DFT results

Formula	Space group	Functional	Result
hexagonal WCuSi2	P6_3/mmc, hexagonal	r2SCAN	total magnetic moment per atom 0.0 μB per atom
triclinic Sc3Sn4B	P-1, triclinic	r2SCAN	ΔE_f -0.5 eV atom⁻¹
orthorhombic BOF (boron oxyfluoride)	Pnma, orthorhombic	r2SCAN	total magnetic moment per atom 0.0 μB per atom
tetragonal CrGeMoO6	P-42_1m, tetragonal	r²SCAN+U	crystal density 5.73 g cm⁻³; formation energy with respect to competing phases 18 meV atom⁻¹